Sc3CoIrSn in I4/mmm was studied in DFT (r2SCAN) (remark: doubtful: it relaxed to a cell whose proportions differ from the given one's by over 8%), where its energy of mixing from Sc3Ir2Sn and Sc3Co2Sn in the P4/mmm structure equals -12.49 meV/atom, its Poisson's ratio (Hill average) equals 0.298, its longitudinal speed of sound in a polycrystal equals 4.779 km/s, its transverse speed of sound in a polycrystal equals 2.562 km/s and its elastic Debye temperature equals 323.0 K.